With TPSS, we obtain for O3-NaScO2 [R-3m] (+6.75% shear strain between [0001] and [1-100]) an E_onset (α = 10 μm⁻¹) of 4.868 eV, a reflectivity R(λ = 589 nm) of 11.63 %, a 589 nm refractive index of 2.035, a k (589 nm) of 0.000, a 193 nm refractive index of 2.322 and a k (193 nm) of 0.849.

Calculations on Sr4PdAu3 [Pmm2, no. 25] with HSE06 yield a density of states within about 0.2 eV of the Fermi energy of 0.386 states/eV per atom.

With MS-PBEl, we obtain for LaInGeN2O2 [P3m1] a V/N of 16.5 Å³/atom.

Calculations on Pb4Cd2TeSSe4 [C2] with GW (G₀W₀@r2SCAN) yield a calculated min. direct gap of 0.991 eV.